First-principles data

RPBE on r2SCAN+rVV10 geometries gives a shorted capacitor of wurtzite Al0.67Sc0.33N (0001) between Mo(110) electrodes (8 cation planes thick, ordered alloy with zigzag chains of the rarer cation, bcc Mo strained to fit the film, abrupt single-domain model, with Nb in place of the metal of the electrode's first plane at its top interface, polarized toward the top interface) (remark: not checked against measurements) a ΔΦBn at the top interface vs. the unmodified interface of -0.06 eV.